DFT results

La4Cu5As8 (Amm2) / DFT (r2SCAN) / Fermi-level density of states: 0.15 per eV per atom
hexagonal YbNi₂Zn₃ (P6/mmm) / DFT (r2SCAN) / Fermi-level density of states: 0.63 per eV per atom
Sc2Mg2CuAuZn2 (P-4m2) / DFT (r2SCAN) / Fermi-level density of states: 0.49 per eV per atom
Sc2CoNi (Fm-3m) / DFT (r2SCAN) / Fermi-level density of states: 0.35 per eV per atom
Sc4Pt3Cu (R-3m) / DFT (r2SCAN) / Fermi-level density of states: 0.54 per eV per atom
monoclinic La₃PtAu₃ (C2/m) / DFT (r2SCAN) / Fermi-level density of states: 0.62 per eV per atom
tetragonal Sc₂FeAgC (P4/mmm) / DFT (r2SCAN) / Fermi-level density of states: 0.34 per eV per atom
orthorhombic BaMg₆Zn₆ (Immm) / DFT (r2SCAN) / Fermi-level density of states: 0.32 per eV per atom